DFT results

At the GGA-PBEsol level, Pt5Al3 (space group Cmmm, No. 65) shows a lowest optical phonon at the zone centre (negative if imaginary) of 44.49 cm⁻¹.
At the r²SCAN level, In5P3AsSb (space group R3m, No. 160) shows a formation energy of -0.3 eV per atom.
At the PET-OMat-S (machine-learned potential) level, CoSnCl5F (space group P1, No. 1) (at 0.5 GPa) (remark: without LO-TO splitting) shows a highest zone-center phonon of 378 cm⁻¹.
At the r²SCAN level, B3AlN3As (space group Pm, No. 6) shows a density of states within about 0.4 eV of the Fermi level of 0.135 states/eV per atom and a highest zone-centre vibration of the computed cell of 1123 cm⁻¹.
According to r²SCAN, Sr2YSbO6 (space group C2/m, No. 12) has an electron effective mass of 0.43 electron masses.
At the optB88-vdW level, SnSi5 (space group P3m1, No. 156) (under biaxial strain of +1.5% in the (0001) plane) shows a volume of 23 Å³ per atom.
At the SevenNet-l3i5 (machine-learned potential) level, Ti2NbSi2 (space group P4/mbm) shows a shear modulus (Hill average) of 81.56 GPa, a Young's modulus (Hill average) of 209.1 GPa, an elastic constant C11 of 280.8 GPa, an elastic constant C12 of 127.8 GPa, an elastic constant C13 of 107.1 GPa and an elastic constant C33 of 211.9 GPa.
According to vdW-DF3-opt1, W2MoRu (space group Fm-3m) has a formation energy of 0.2 eV per atom.
According to r2SCAN+rVV10, IrCo (space group Fddd) has a calculated band gap of 0.0 eV.
According to GGA-PBEsol, BaMg4La (space group F-43m) has a density of states within about 0.2 eV of the Fermi level of 0.962 states/eV per atom, a shear modulus (Hill average) of 15.82 GPa, a Young's modulus (Hill average) of 40.34 GPa, an elastic constant C11 of 50.14 GPa, an elastic constant C12 of 19.72 GPa and an elastic constant C44 of 16.25 GPa.
At the MACE-MPA-0 (machine-learned potential) level, CsNaOsO4 (space group I-4, No. 82) shows a shear modulus (Hill average) of 4.66 GPa, a Young's modulus (Hill average) of 12.78 GPa, an elastic constant C11 of 32.70 GPa, an elastic constant C12 of 9.45 GPa, an elastic constant C13 of 11.38 GPa and an elastic constant C33 of 21.94 GPa.
At the GGA-PBEsol level, Sr2CuZn (space group R3m) shows a density of states within about 0.2 eV of the Fermi level of 0.653 states/eV per atom and a mean Fermi velocity of 5.052 10⁵ m/s.